Simulation summary

Na3ScAl2F12 (space group C2) | r2SCAN meta-GGA | net spin moment: 0.0 μ_B/atom
Mg2Pd5Ga3 (space group #166), wavelength: 633, thickness: 10 | PBEsol, from the optical spectrum | free-carrier plasma frequency ωp: 7.02 eV